First-principles data

1. Si(100)-2×1 with the dangling bond of every dimer atom saturated by one F, etch step (*Si)SnF3 + F2(g) → *SiF + SnF4(g) (F2 breaking the last Sn-Si back bond; once the site has reacted with 2 F2; Sn in place of the reacting Si atom), in-plane cell area of 1.18 nm²: r2SCAN+rVV10 (remark: its k-points omit Γ, so the gap may be too wide) computed electronic gap of the starting thin slab model, counting surface states 1.63 eV
2. α-cristobalite SiO₂(101) with a single-silanol surface concentration of 4.9 × 10¹⁴ cm⁻², reaction O-H* + AlMe2(OiPr) → O-AlMe2* + iPrOH (first ligand exchange), simulation cell of area 1.63 nm²: HSE06-D3(BJ)//r2SCAN+rVV10 computed E_gap (thin slab, incl. surface states, before reaction) 7.75 eV, pre-reaction HOMO level of the slab relative to E_vac -9.19 eV, E_LUMO − E_vac of the slab before reaction -1.44 eV, computed thin-slab band gap with surface states for the activated complex 6.12 eV, computed band gap of the thin slab after the reaction step (surface states included, any gas-phase product removed) 5.65 eV, vacuum-referenced highest occupied level of the reacted slab once any volatile product has desorbed -7.13 eV
3. Ge(100)-2×1 with the dangling bond of every dimer atom saturated by one H, etch step (*Ge)GeF3 + HF(g) + HF(g) → *GeH + GeF4(g) + HF(g) (HF breaking the last Ge-Ge back bond, with a second HF as the proton's relay; once the site has reacted with 2 HF), in-plane cell area of 1.28 nm²: HSE06-D3(BJ)//r2SCAN+rVV10 (remark: its k-points omit Γ, so the gap may be too wide) computed electronic gap of the starting thin slab model, counting surface states 1.85 eV, E_HOMO (slab, before reaction, vs. vacuum) -5.67 eV, vacuum-aligned LUMO level of the starting slab -3.82 eV
4. non-crystalline Si₃N₄ with surface concentrations [NH₂] = 4.3 nm⁻² and [NH] = 4.3 nm⁻², etch step (*N)3SiF + HF(g) → (*N)2SiF2 + *NH (HF breaking the Si-N back bond), Si site with initial bond lengths Si-F 1.60 Å and Si-N 1.73, 1.76, 1.78 Å, breaking the 1.78 Å bond, 1.16 nm² cell: r2SCAN+rVV10 (remark: its edge-sharing tetrahedra may be unusually reactive; one patch of a glass that a learned potential made; one site of one small amorphous model; the surface is metastable, as it has a lower form) computed E_gap (thin slab, incl. surface states, products adsorbed) 3.91 eV
5. bare InP(110), reaction SiH4(g) → SiH3* + H* (dissociative adsorption; SiH3 goes to the P atom and H to the In atom) at two top atoms that surface each other across a trough (bare In and bare P), simulation cell of area 1.47 nm²: HSE06-D3(BJ)//r2SCAN+rVV10 (remark: its k-points omit Γ, so the gap may be too wide) computed E_gap (thin slab, incl. surface states, before reaction) 2.37 eV, pre-reaction HOMO level of the slab relative to E_vac -5.83 eV, E_LUMO − E_vac of the slab before reaction -3.46 eV, computed thin-slab band gap with surface states for the activated complex 2.37 eV, computed energy gap of the thin slab including surface states with the products bound to the surface 2.33 eV
6. GaN(101̄0) with each topmost Ga capped by one OH and each topmost N by one H, etch step *Ga + *OH + HF(g) + H2O(g) → *Ga-F + H2O(g) + H2O(g) (HF turning OH into H2O, with H2O as the proton's relay), in-plane cell area of 0.99 nm²: HSE06-D3(BJ)//r2SCAN+rVV10 computed electronic gap of the starting thin slab model, counting surface states 3.84 eV, E_HOMO (slab, before reaction, vs. vacuum) -7.13 eV, vacuum-aligned LUMO level of the starting slab -3.30 eV, computed electronic band gap of the thin slab in the transition structure, with surface states included 3.84 eV, computed band gap Eg of the thin slab after reaction (surface states included, any gas-phase product removed) 3.84 eV, vacuum-referenced energy of the slab's highest occupied state after reaction and desorption of any volatile product -7.41 eV
7. Si0.5Ge0.5(100)-(2×1), with one H on each dimer atom, etch step (*GeH)(*Si)2SiH + H2O(g) → (*Si)2SiH(OH) + *GeH2 (H2O breaking the Si-Ge dimer bond), at the Si that starts bonded to H at 1.49, Si at 2.35, Si at 2.36 and Ge at 2.46 Å, whose 2.46 Å bond breaks, 1.22 nm² cell: HSE06-D3(BJ)//r2SCAN+rVV10 (remark: its k-points omit Γ, so the gap may be too wide; one random arrangement of the alloy) computed electronic gap of the starting thin slab model, counting surface states 2.07 eV, E_HOMO (slab, before reaction, vs. vacuum) -5.26 eV, vacuum-aligned LUMO level of the starting slab -3.19 eV, computed electronic band gap of the thin slab in the transition structure, with surface states included 2.00 eV, computed E_gap (thin slab, incl. surface states, products adsorbed) 2.11 eV
8. clean AlN(11-20), reaction InCH3(g) → InCH3* (adsorption of a growth species), 1.07 nm² cell: HSE06-D3(BJ)//r2SCAN+rVV10 (remark: its k-points omit Γ, so the gap may be too wide) computed gap of the thin slab with its surface states (before adsorption) 4.74 eV, highest occupied level of the slab (before adsorption, relative to vacuum) -6.54 eV, lowest unoccupied level of the slab (before adsorption, relative to vacuum) -1.80 eV, computed gap of the thin slab with its surface states (with the molecule adsorbed) 3.46 eV, highest occupied level of the slab (with the molecule adsorbed, relative to vacuum) -5.66 eV, lowest unoccupied level of the slab (with the molecule adsorbed, relative to vacuum) -2.20 eV
9. monolayer MoS2, with one top S in 16 missing, etch step SF6(g) → F (on 3 Mo) + SF5 (near the surface, with no covalent bond to it), where the SF5 is held as an anion (SF6 breaking its S-F bond), in-plane cell area of 1.40 nm²: HSE06-D3(BJ)//r2SCAN+rVV10 (remark: its k-points omit Γ, so the gap may be too wide) computed electronic gap of the starting thin slab model, counting surface states 1.68 eV, E_HOMO (slab, before reaction, vs. vacuum) -6.28 eV, vacuum-aligned LUMO level of the starting slab -4.60 eV, computed electronic band gap of the thin slab in the transition structure, with surface states included 1.42 eV, computed E_gap (thin slab, incl. surface states, products adsorbed) 1.35 eV
10. (0001)-oriented 4H-SiC in which every outermost silicon atom carries one hydrogen atom, etch step F2(g) → F (on the site's neighbour H) + F (on the site's own Si), with the surface's Si-H parted, which frees HF (the first reaction of F2 near the Si-C back bond of (*C)3SiH), in-plane cell area of 0.98 nm²: HSE06-D3(BJ)//r2SCAN+rVV10 (remark: on the hexagonally stacked one of this polytype's two terraces) computed electronic gap of the starting thin slab model, counting surface states 3.44 eV, E_HOMO (slab, before reaction, vs. vacuum) -6.51 eV, vacuum-aligned LUMO level of the starting slab -3.07 eV, computed E_gap (thin slab, incl. surface states, products adsorbed) 3.42 eV
11. fluorinated monoclinic ZrO2(-111), with 18.0 F per nm², etch step HCl(g) → Cl (on 1 Zr) + H (on 1 O) (HCl splitting its H-Cl bond, starting over Zr and O), in-plane cell area of 1.33 nm²: HSE06-D3(BJ)//r2SCAN+rVV10 (remark: the saddle covers only a later part of the step; the surface is metastable, as it has a lower form) computed electronic band gap of the thin slab in the transition structure, with surface states included 5.00 eV
12. bare α-Al2O3(0001), etch step F2(g) → F (on 1 Al) + F (on 1 O) (F2 breaking its F-F bond), 1.37 nm² cell: r2SCAN+rVV10 computed electronic gap of the starting thin slab model, counting surface states 5.36 eV, computed E_gap (thin slab, incl. surface states, products adsorbed) 2.98 eV